DFT results

With optB86b-vdW, we obtain for ordered PbHf₀.₅Ti₀.₅O₃ [P4/mmm] (pressurized to 6 GPa) a harmonic mean of the directional hole effective masses of 0.432 m0.
Calculations on AlB₇N₈ [Cm] with mBJ (remark: doubtful) yield a harmonic mean of the directional hole effective masses of 1.143 m0.
With PBEsol, we obtain for Lu₂ScAlO₆ [I4/m] (remark: doubtful) a harmonic mean of the directional hole effective masses of 1.343 m0.
Calculations on InBNP [P-6m2] with mBJ (remark: doubtful) yield a harmonic mean of the directional hole effective masses of 0.365 m0.
With r2SCAN, we obtain for ordered Ga₀.₇₅Al₀.₂₅N [Cm] (with the lattice vectors of In₃AlN₄) a harmonic mean of the directional hole effective masses of 0.297 m0.
With PBE, we obtain for ordered NaTa₀.₅Nb₀.₅O₃ [R3] (under biaxial strain of -0.75% in the (0001) plane) (remark: doubtful) a harmonic mean of the directional hole effective masses of 2.468 m0.
Calculations on ordered Cd₀.₈Zn₀.₂S₀.₆Se₀.₄ [R3m] with r2SCAN yield a harmonic mean of the directional hole effective masses of 0.366 m0.
With PBE+D3, we obtain for alpha-LiAlO₂ (pressurized to 3 GPa) a harmonic mean of the directional hole effective masses of 1.721 m0.